DFT results

Within PBEsol + Kubo-Greenwood, randomly placed N vacancies in HfN [Fm-3m] (2.9 per 100 lattice sites, or 6% of the N sites, atoms at rest, averaged over directions) (remark: not checked against measurements) is found to have a residual electrical resistivity of 29.7 μΩ cm and a ratio of residual resistivity ρ0 to defect content of 10 μΩ cm per % of sites.
Randomly distributed substitutional Si on Ta sites in tantalum monocarbide (TaC) [Fm-3m] (2.9 per 100 lattice sites, or 6% of the Ta sites, atoms at rest, averaged over directions) was studied in r2SCAN + Kubo-Greenwood on PBEsol geometries (remark: not checked against measurements), where its residual electrical resistivity equals 29.0 μΩ cm and its ratio of residual resistivity ρ0 to defect content equals 10 μΩ cm per % of sites.
Within PBEsol + Kubo-Greenwood, randomly placed interstitial H atoms in Al3Sc [Pm-3m] (5.8 per 100 lattice sites, begun on the site that a learned potential chose, atoms at rest, averaged over directions) (remark: not checked against measurements; the interstitials may not be on their most stable site; another site could change it twofold or more) is found to have a residual electrical resistivity of 20.8 μΩ cm and a ratio of residual resistivity ρ0 to defect content of 3.6 μΩ cm per % of sites.